[PBEsol] Ni3Fe (space group Pmmn), (100) surface, 6.0 Å film: surface energy = 2.36 J/m^2
[r2SCAN] (010) monoclinic Al2B2N3P surface (space group Cm, #8), 5.4 Å thick film (remark: doubtful: it includes the strain energy of another functional's geometry): surface energy = 0.99 J/m^2
[PBEsol] (010) orthorhombic SnSiO4 surface (space group P21212, #18), 9.8 Å thick film: surface energy = 1.08 J/m^2
[MACE-MPA-0 (machine-learned potential)] (100) tetragonal Cu2SrSb2 surface (space group P4/nmm, #129), 9.0 Å thick film: surface energy = 0.52 J/m^2
[PBE] (100) tetragonal Ga3Al2P5 surface (space group I-4m2, #119), 3.9 Å thick film: surface energy = 0.63 J/m^2
[LAK] (110) NaCl-type tin selenide surface, 10.5 Å thick film (remark: doubtful: it includes the strain energy of another functional's geometry): surface energy = 0.25 J/m^2
[PET-MAD-S 1.6 (machine-learned potential)] InSc2N3 (space group Immm), (010) surface, 9.1 Å film: surface energy = 1.21 J/m^2
[MACE-MPA-0 (machine-learned potential)] (001) monoclinic NiPdSi2 surface (space group P21/m, #11), 5.8 Å thick film: surface energy = 1.49 J/m^2
[PET-OMat-S (machine-learned potential)] (11-20) trigonal NiMnSeTe surface (space group P3m1, #156), 3.9 Å thick film: surface energy = 0.14 J/m^2
[PBEsol] TaMnGe4 (space group C2/m), (100) surface, 12.2 Å film (remark: doubtful: it includes the strain energy of another functional's geometry): surface energy = 1.14 J/m^2
[revPBE] (001) monoclinic PtCoGeSi surface (space group P21, #4), 16.5 Å thick film (remark: doubtful: it includes the strain energy of another functional's geometry): surface energy = 0.77 J/m^2
[PBEsol] (0001) hexagonal close-packed nickel surface, 12.3 Å thick film (remark: doubtful: it includes the strain energy of another functional's geometry): surface energy = 2.22 J/m^2; vs measured: Ni (Fm-3m): mean surface energy = 2.28 J/m² (solid-vapor surface)
[WC] rutile ZnF2 (space group P42/mnm), (110) surface, 10.0 Å film: surface energy = 0.57 J/m^2
[PBEsol] (001) gamma-stannous fluoride surface (space group P41212, #92), 12.4 Å thick film: surface energy = 0.12 J/m^2
[PET-MAD-S 1.6 (machine-learned potential)] (010) monoclinic NbTaP4 surface (space group Cm, #8), 6.5 Å thick film: surface energy = 1.98 J/m^2
[PBE] K5Cl3Br2 (space group Immm), (100) surface, 9.0 Å film (remark: doubtful: it includes the strain energy of another functional's geometry): surface energy = 0.26 J/m^2
[PET-MAD-S 1.6 (machine-learned potential)] (111) vacancy-ordered double perovskite cesium tin(IV) iodide surface, 20.9 Å thick film: surface energy = 0.07 J/m^2
[PBE] Ta2VC3 (space group Immm), (001) surface, 9.2 Å film (remark: doubtful: it includes the strain energy of another functional's geometry): surface energy = 3.53 J/m^2
[PET-OMat-S (machine-learned potential)] AuCuAl4 (space group Cmme), (110) surface, 8.8 Å film: surface energy = 0.82 J/m^2
[PET-OMat-S (machine-learned potential)] (100) orthorhombic titanium monosilicide surface (space group Cmmm, #65), 5.4 Å thick film: surface energy = 1.56 J/m^2
[MACE-MPA-0+D3(BJ) (machine-learned potential)] (101) tetragonal germanium dioxide surface, 4.8 Å thick film: surface energy = 1.25 J/m^2
[PBEsol] (10-10) hexagonal tantalum carbide surface (space group P63mc, #186), 11.8 Å thick film: surface energy = 2.28 J/m^2; vs measured: TaC (phase not stated): mean surface energy = 1.29 J/m² (1373 K)
[PBEsol] (111) AuCu3-type Pd3Lu surface, 4.6 Å thick film: surface energy = 1.67 J/m^2
[optB88-vdW] (100) orthorhombic NiTiGe2 surface (space group Pmn21, #31), 7.7 Å thick film (remark: doubtful: it includes the strain energy of another functional's geometry): surface energy = 1.18 J/m^2
[PBE] (11-20) rhombohedral LaRbCl4 surface (space group R-3m, #166), 10.2 Å thick film: surface energy = 0.12 J/m^2
[MACE-MPA-0 (machine-learned potential)] NiAgCu2 (space group P21/m), (010) surface, 7.9 Å film: surface energy = 1.18 J/m^2
[PBEsol] (110) tetragonal AlInN2 surface (space group I-42d, #122), 5.0 Å thick film: surface energy = 1.98 J/m^2
[WC] (11-20) trigonal CSi7 surface (space group P3m1, #156), 9.1 Å thick film: surface energy = 0.86 J/m^2
[optB88-vdW] LiGaS2 (space group Pna21), (010) surface, 15.8 Å film (remark: doubtful: it includes the strain energy of another functional's geometry): surface energy = 0.64 J/m^2
[PBEsol] (0001) trigonal Al2Mg surface (space group P-3m1, #164), 14.3 Å thick film: surface energy = 1.06 J/m^2
[PBE] Au3In (space group Pmmn), (100) surface, 4.7 Å film (remark: doubtful: it includes the strain energy of another functional's geometry): surface energy = 0.49 J/m^2
[PET-OMat-S (machine-learned potential)] LaScH4 (space group R-3m), (11-20) surface, 7.3 Å film: surface energy = 0.66 J/m^2